Calculated properties

Within ωB97M-V/SMD//B3LYP-D4 with 12 explicit outer waters and a learned potential's vibrations, the aqueous conversion of [Zr(HPO4)2(OH)(H2O)2]⁻ (pentagonal bipyramidal, singlet, ligand bound by 4 phosphoryl O, protonated at phosphoryl O ×2) to [Zr(HPO4)2(OH)(H2O)3]⁻ (pentagonal bipyramidal, singlet, ligand bound by 3 phosphoryl O, protonated at phosphoryl O ×2) (balanced by liquid water; ligand, in any protonation state: phosphate) (remark: not checked against measurements; unsure by about 10 kJ/mol) is found to have a ΔG°(25 °C) of 14.0 kJ mol⁻¹.